Ca2SeF2 [I4/mmm]; PBEsol; average electron effective mass: 0.52 m_e
Pb3ZnSTe2Se [Pm], uniaxial [001] strain of -2.4%; r²SCAN; strain-induced change in total energy: 1.553 meV/atom; uniaxial stress (tension positive): -0.662 GPa
ScTi2Si2 [P4/mbm]; PBEsol (remark: without LO-TO splitting); highest phonon wavenumber at q = 0 (without LO–TO splitting): 425 cm^-1
BaBi2S4 [R-3m]; r2SCAN+rVV10+SOC; hole eff. mass (directional harmonic avg.): 0.564 m_e
RhCu [Pm-3m]; HSE06; net spin moment: 0.6 μB/atom
Y6Pd2LiAg3 [I4mm]; MACE-MPA-0 (machine-learned potential); incompressibility: 60 GPa
NbSi5Mo2Ru4 [I4/mmm]; PET-OMAD-S (machine-learned potential); formation energy: -0.5 eV/atom
ScInS2 [P63/mmc], -4.5% biaxial strain in the (0001) plane, other dimensions held; r2SCANh; strain-induced change in total energy: 39.42 meV/atom; average in-plane stress (σ_xx + σ_yy)/2 (tensile > 0): -6.818 GPa
CsRb2KH4 [P4/mmm], biaxially strained by -4.5% in the (001) plane; DD-RSH-CAM; calculated minimum direct energy gap: 4.833 eV
CaInN [P4/nmm]; PBEsol; atomic volume: 18 A^3/atom
In5N4P [R3m], pressure: 20 GPa; HSE06; density of electronic states g(E) within roughly 0.2 eV on either side of the Fermi level: 0.056 states/eV per atom
AlB3P2As2 [P3m1], biaxially strained by +1% in the (0001) plane; HSE06 (remark: without LO-TO splitting); highest phonon wavenumber at q = 0 (without LO–TO splitting): 769 cm^-1
CuPS [Pnma]; PBEsol; density of electronic states g(E) within roughly 0.4 eV on either side of the Fermi level: 0.126 states/eV per atom
NaBaSeF [P4/nmm], using the NaBaTeF cell parameters; r2SCAN+D3(BJ)-ATM (remark: without LO-TO splitting); highest phonon wavenumber at q = 0 (without LO–TO splitting): 258 cm^-1
RbK4AuSb2 [R-3m]; r²SCAN; frequency of the lowest Γ-point optical mode (negative values denote imaginary frequencies): 37.80 cm^-1; mean clamped-ion dielectric constant: 5.973; directionally averaged long-wavelength refractive index: 2.444
VNO2F6 [Cmmm], pressure: 4 GPa; HSE06+D3(BJ); calculated minimum direct energy gap: 5.174 eV
ordered Mg0.25Hg0.75S [C2/m]; LDA (remark: doubtful); hole eff. mass (directional harmonic avg.): 0.397 m_e
LiZrRuBi [F-43m]; PBEsol; incompressibility: 132 GPa
CdLaYAl [F-43m]; PET-MAD-S 1.6 (machine-learned potential); frequency of the lowest Γ-point optical mode (negative values denote imaginary frequencies): 89.82 cm^-1
FeCo4Pd [P2/m]; PBEsol; atomic volume: 11 A^3/atom
CaLaAgSeTe2 [Cmcm], using the SrLaAgSeTe2 cell parameters; LDA; calculated band gap E_g: 1.1 eV
Sr2Zn2Al [Immm]; MACE-MPA-0 (machine-learned potential); atomic volume: 27 A^3/atom
CdAlSbTe [R3m]; PBEsol; formation energy: -0.2 eV/atom
SrInN [P4/nmm]; LDA (remark: without LO-TO splitting); highest phonon wavenumber at q = 0 (without LO–TO splitting): 614 cm^-1